1. WVSi2C4 in P3m1, on the lattice of NbWSi2C4: MACE-MPA-0 (machine-learned potential) lowest optical phonon at the zone centre (negative if imaginary) 48.71 cm⁻¹
2. Hf2Nb2CN in Cmmm: PET-OMAD-S (machine-learned potential) lowest optical phonon at the zone centre (negative if imaginary) 59.14 cm⁻¹
3. Ti8Pd in I4/mmm: EAM (force field) (remark: doubtful: it relaxed to a cell whose proportions differ from the given one's by over 8%) lowest optical phonon at the zone centre (negative if imaginary) 26.78 cm⁻¹
4. CdMg2O3 in P-3m1, at 6 GPa: DFT-PBEsol lowest optical phonon at the zone centre (negative if imaginary) 134.0 cm⁻¹, mean lattice thermal conductivity at 300 K 12.10 W/(m K), lattice thermal conductivity across the c axis at 300 K 13.38 W/(m K), mean lattice thermal conductivity at 300 K with a single isotope of each element 12.56 W/(m K)
5. Pb2CsFrF6 in Fm-3m, -1.6% biaxial strain in the (111) plane: PET-MAD-S 1.6 (machine-learned potential) lowest optical phonon at the zone centre (negative if imaginary) -55.69 cm⁻¹
6. CdCa3O4 in Pmmm, -1.5% biaxial strain in the (001) plane: r2SCAN+D3(BJ)-ATM lowest optical phonon at the zone centre (negative if imaginary) 112.7 cm⁻¹, mean electronic relative permittivity 3.923, long-wavelength refractive index (mean over directions) 1.980
7. ordered As2Se1.5Te1.5 in Cm, -2% biaxial strain in the (100) plane: PET-OMAD-S+D3(BJ) (machine-learned potential) lowest optical phonon at the zone centre (negative if imaginary) 46.30 cm⁻¹
8. CdGaCsBr6 in P312, on the lattice of CsScCdBr6: DFT-HSE06 lowest optical phonon at the zone centre (negative if imaginary) 33.98 cm⁻¹
9. ordered Hf1.5Zr0.5Rh in P4/mmm: PET-MAD-S 1.6 (machine-learned potential) lowest optical phonon at the zone centre (negative if imaginary) 57.40 cm⁻¹
10. AgCd2Fe in P4/mmm, +2% biaxial strain in the (001) plane: DFT-HSE06 (remark: doubtful) lowest optical phonon at the zone centre (negative if imaginary) 76.37 cm⁻¹
11. Ag5W in R32: AM05 lowest optical phonon at the zone centre (negative if imaginary) 69.08 cm⁻¹
12. Sb2TlO4F in C2/m: DFT-r2SCAN lowest optical phonon at the zone centre (negative if imaginary) -43.67 cm⁻¹, mean electronic relative permittivity 6.088, long-wavelength refractive index (mean over directions) 2.467
13. Al2GaP3 in Immm: GFN1-xTB (tight binding) lowest optical phonon at the zone centre (negative if imaginary) 103.8 cm⁻¹
14. cubic Laves phase Cr2Nb, +1.5% biaxial strain in the (001) plane, other dimensions held: DFT-r2SCAN lowest optical phonon at the zone centre (negative if imaginary) 186.0 cm⁻¹
15. ordered Ba2Si0.5Ge0.5O4 in Pmn21, at 8 GPa: rigid-ion Morse (force field) lowest optical phonon at the zone centre (negative if imaginary) -68.44 cm⁻¹
16. CdAs2 in I4122, -4.5% biaxial strain in the (110) plane: DFT-r2SCAN lowest optical phonon at the zone centre (negative if imaginary) 46.26 cm⁻¹